r²SCAN gives a (012)-oriented surface of Ba₅Rh₁₄B₁₀ (barium rhodium boride) (Fmmm, #69) a surface energy γ of 1.10 J/m2.

HSE06+D3 gives CuGeAsS (R3m, #160) a net magnetic moment μ of 0.00 μB/atom.

HSE06 predicts that RaTiO₃ (radium titanium oxide) (R3m, #160) has a cell volume per atom of 13.8 A^3/atom.

r²SCAN gives the Ca-Sc-Al compound CaSc₁₆Al₄₇ (I4/mmm, #139) a shear modulus of 74 GPa and a Young's modulus E of 175 GPa.

r2SCAN+rVV10 predicts that Zn₂GeSe₄ (I4̄2m, #121) has a static dielectric constant for point-charge screening of 9.5.

r2SCAN+rVV10 predicts that La₂AlSb₄ (lanthanum aluminum antimonide) (P4̄m2, #115) has a shear modulus of 34 GPa and a Young's modulus E of 86 GPa.

r²SCAN predicts that the Fe-Al compound Fe₇Al₃ (C2/m, #12) has a net magnetic moment μ of 1.72 μB/atom.

r2SCAN+rVV10 predicts that Ga2MoO6 (P42/mnm) has a calculated direct band gap of 1.00 eV.

r²SCAN gives a (001)-oriented surface of Ti-Ag compound Ti₂Ag (I4/mmm, #139) a WF of 4.07 eV.

r²SCAN gives InNbO₃ (indium niobium oxide) (R3̄, #148) a calculated density of 4.81 g/cm^3, a formation energy ΔE_cp relative to the most competing phases of 60 meV atom⁻¹ and a cohesive energy of the solid of 5.75 eV per atom.

r²SCAN predicts that a (001)-oriented surface of Hf₅Zr₃N₂ (hafnium zirconium nitride) (C2/m, #12) (remark: on the HfZr side of (001), next to Hf, at a higher saddle than the lowest, with the bond at 1.06 Å) has a transition-state energy E_TS for dissociative adsorption of H₂O (r²SCAN) of -0.83 eV.

r2SCAN+rVV10 predicts that the (111) surface of InAs2Te (P4/mmm) (remark: perhaps lowered by a distortion) has a surface energy γ of 0.20 J/m2.

r2SCAN+rVV10 predicts that Zr₃Te₂ (zirconium telluride) (I4/mmm, #139) has an interlayer sliding barrier of 7.88 meV/Å² and an interlayer sliding barrier (at the harder gap if there are two) of 7.88 meV/Å².

r²SCAN gives ScGa(BO₃)₂ (R3̄, #148) a net magnetic moment μ of 0.00 μB/atom.

r²SCAN gives a (010)-oriented surface of MgCoGe₂ (magnesium cobalt germanide) (Cmcm, #63) (remark: on (010), N next to Mg, H to Ge) a ΔE‡_diss(NH₃*, r²SCAN) of 1.34 eV, an E_a(NH₃(g) dissociative adsorption, r2SCAN) of 0.22 eV and a transition-state energy E_TS for dissociative adsorption of NH₃ (r²SCAN) of 0.218 eV.

the study of a defect (r2SCAN+rVV10, against HSE06's band edges) predicts that the F interstitial (Fᵢ) in AuO (gold oxide) (C2/m, #12) has a ΔH_f of the defect at E_F = E_VBM + E_g/2 in its most favorable growth limit of 0.87 eV and a ΔE_f of the interstitial (E_F at mid-gap, μ of the pure element) of -0.80 eV.